Simulation summary

| crystal | space group | system | method | remark | ΔE_sub [eV] |
|---|---|---|---|---|---|
| As2 In3 Sb1 | P1 | silicon substituting for indium (site 6 of 6), 1 in 12 | PET-MAD-S 1.6 (machine-learned potential) | - | 0.98 |
| YSe | I4/mmm | I substituting for Se, under -2.4% of biaxial strain in the (001) plane, 1 in 16 | r²SCAN | doubtful: it includes the strain energy of another functional's geometry | 3.33 |
| Rb3CsCl3I | Pm-3m | Te substituting for I, 1 in 4 | GGA-PBE | - | 2.72 |
| Mo1 N1 | P6₃/mmc | antimony substituting for molybdenum (site 2 of 2), 1 in 16 | GGA-PBE | - | 4.34 |
| C1 Ge1 | Cm | indium substituting for germanium (site 5 of 5), 1 in 15 | GGA-PBEsol | doubtful: it relaxed to a cell whose proportions differ from the given one's by over 8% | 2.38 |
| BeZnO2 | I-42d | Al substituting for Zn, 1 in 8 | SevenNet-l3i5+D3(BJ) (machine-learned potential) | - | -1.90 |
| Al2 Ga1 In1 O6 | Cm | mercury substituting for aluminum (6-fold site), 1 in 6 | PBE+D3(BJ) | doubtful: it includes the strain energy of another functional's geometry | 7.56 |
| In4 S1 Se3 | P3m1 | bromine substituting for sulfur, 1 in 4 | PBE+D3(BJ) | doubtful | 0.64 |
| KY2CuS4 | Cmcm | Cl substituting for S (next to 4 Y), 1 in 16 | PET-OMat-S (machine-learned potential) | - | 0.09 |
| Lu2 Nb1 O8 Ta1 | P2 | phosphorus substituting for oxygen (site 2 of 4), 1 in 16 | r²SCAN+D3(BJ)-ATM | doubtful: it includes the strain energy of another functional's geometry | 8.01 |
| Cd6SSe5 | R3 | Au substituting for Cd (site 3 of 4), 1 in 12 | SevenNet-0 (machine-learned potential) | - | 1.33 |
| Ir1 O4 Ru1 | Cmmm | nitrogen substituting for oxygen (next to 2 Ir and 1 Ru), under -1.5% of biaxial strain in the (100) plane ({110} on the underlying tetragonal axes), 1 in 16 | LDA | doubtful: it includes the strain energy of another functional's geometry | 2.13 |
| C3 Hf1 Ta2 | P3̄m1 | boron substituting for carbon (next to 3 Hf and 3 Ta), 1 in 12 | GGA-PBEsol | - | 0.50 |
| Co4 Ni3 Si4 V1 | Pm | aluminum substituting for nickel (site 2 of 3), 1 in 6 | MACE-MPA-0 (machine-learned potential) | - | 0.55 |
| Cu2 Ga1 In1 O4 | P3̄m1 | tin substituting for gallium, 1 in 4 | PBE+D3(BJ) | doubtful: it includes the strain energy of another functional's geometry | 1.52 |
| C2 Nb1 Ti1 | R3̄m | boron substituting for carbon, 1 in 14 | GGA-PBE | - | 0.47 |
| Al1 Ga2 In1 O6 | Cm | zinc substituting for gallium (4-fold site), 1 in 8 | GGA-PBEsol | - | 2.88 |
| Ge2 Sc2 Te5 | P3̄m1 | gallium substituting for germanium, 1 in 8 | PET-OMat-S (machine-learned potential) | doubtful: it includes the strain energy of another functional's geometry | -0.76 |
| willemite-II Si₃N₄ | - | sulfur substituting for nitrogen, 1 in 16 | MACE-MPA-0 (machine-learned potential) | - | 3.23 |
| Cd3ZnS3Se | Pm | Ag substituting for Zn, 1 in 4 | SCAN | doubtful: it includes the strain energy of another functional's geometry | 2.43 |
| PtNi3Al4 | P4/mmm | Ga substituting for Ni (site 1 of 2), 1 in 12 | SevenNet-0 (machine-learned potential) | - | 1.44 |
| Ir1 Si4 Ti3 | Pm | aluminum substituting for silicon (site 1 of 4), 1 in 16 | r²SCAN | doubtful: it includes the strain energy of another functional's geometry | 0.53 |
| Hf1 O8 Sn3 | Pmmm | zirconium substituting for tin (site 2 of 3), 1 in 6 | r²SCAN | - | -5.28 |
| As2 Ga1 In2 Sb1 | P3m1 | silicon substituting for arsenic (next to 4 In), 1 in 8 | SCAN | doubtful: it includes the strain energy of another functional's geometry | 1.16 |